Calculated properties

[RPBE//r2SCAN+rVV10] Si(100)-(2×1), with one Cl on each dimer atom, etch step (*Si)2(*SiCl)SnCl + Cl(g) → (*Si)2SnCl2 + *SiCl• (Cl• breaking the Sn-Si dimer bond, from the Sn side; Sn in place of the reacting Si atom), 1.18 nm² cell (remark: not checked against measurements; without the halogen atom's spin-orbit coupling): initial-state adsorption energy E_ads (negative values indicate binding) = -0.17 eV
[HSE06-D3(BJ)//r2SCAN+rVV10 with a CCSD(T) cluster correction] α-cristobalite SiO₂ (101) slab, OCH₃ coverage 4.9 nm⁻², etch step (*O)3Si(OCH3) + HF(g) → (*O)3SiF + CH3OH(g) (HF replacing OCH3), cell area 1.63 nm² (remark: not checked against measurements): binding energy of the reactant to the surface (negative if bound) = -0.43 eV, E_rxn (non-interacting products minus non-interacting reactants) = -0.25 eV, energy change on forming the adsorbed products from the separated reactants = -0.61 eV, desorption energy of the gas-phase product = 0.36 eV
[RPBE//r2SCAN+rVV10] (0001) surface of β-Si₃N₄ terminated by NH₂ (6.0 nm⁻²) and NH (6.0 nm⁻²), etch step (*N)2ZrF2 + HF(g) → (*N)ZrF3 + *NH (HF breaking the Zr-N back bond; once the site has reacted with 1 HF; Zr in place of the reacting Si atom; the site also has a dative bond to *NH; the site also has a dative bond to *NH2), cell area 1.50 nm² (remark: not checked against measurements): binding energy of the reactant to the surface (negative if bound) = -0.45 eV, E(product) − E(separated reactants) = -1.24 eV
[r2SCAN+rVV10] bare Ge(100) with asymmetric dimers in a p(2×2) arrangement, reaction WF6 → WF5* + F* (dissociative adsorption), 1.28 nm² supercell (remark: not checked against measurements): binding energy before reaction (negative if bound) = -0.69 eV, energy of the product relative to the separated reactants = -0.60 eV, E(product, best site found) − E(separated reactants) = -0.79 eV